DFT results

According to RPBE//rev-vdW-DF2, the reaction Zn(iPr-amd)(C2H5)* → Zn(iPr-amd)* + C2H5* on Cu(111) (iPr-amd: N,N'-diisopropylacetamidinate) (remark: the reactant is unbound in this method, so this means little) has a forward barrier Ea,fwd, referenced to the adsorbed reactant of 0.50 eV.
At the DFT (r2SCAN) level, a Zn atom (bonded to 4 O; 2.99 Å from the defect) at interstitial H (charge +1; as a hydroxyl; nearest metals Ga at 2.5 Å, In at 2.6 Å, In at 2.7 Å, Ga at 2.9 Å and Zn at 3.0 Å) in amorphous indium gallium zinc oxide with an atomic ratio of In:Ga:Zn = 1:1:2 (remark: such values missed their lab check; a learned potential made the glass) shows a ⁶⁷Zn quadrupole coupling C_Q (eQV_zz/h) of -11.3 MHz and an EFG tensor asymmetry of 0.83.
According to RPBE//rev-vdW-DF2, SiBrCl₂* dissociation to SiCl₂* and Br* on Mo/Si-terminated t-MoSi₂(110) (remark: not checked against measurements) has a reaction energy with each species adsorbed separately of -0.25 eV.
According to r2SCAN ΔSCF on r2SCAN+rVV10 geometries, a surface O atom (bonded to H and 3 Y; 0.7 Å below the adsorbate-free surface's top heavy atom) beside reacted hexafluoroacetylacetone (enol) (split into C5HF6O2 (on Y) and H (on O)) on fluorinated (111) face of bixbyite-structured Y₂O₃ carrying 3.1 bridging fluorine atoms per square nanometer (at a coverage of 0.52/nm²) (remark: its lab check passed, but had no case like this; other products may be lower) has an O 1s binding energy (referenced to the vacuum level of the adsorbate-free surface, calibrated to one measured line) of 536.51 eV, an O 1s binding energy shift relative to the substrate peak of 2.54 eV, an O 1s BE shift from the substrate line (initial-state part only) of 1.35 eV and an O 1s final-state shift vs. the substrate line of 1.19 eV.